First-principles data

## C transport along the Σ9 (221) symmetric [1-10]-tilt grain boundary in face-centered cubic Ir
DFT-r2SCAN results
remark: this method missed its lab check
ΔE for moving the solute from its most stable bulk Ir site to the segregation site (negative = downhill): -1.74 eV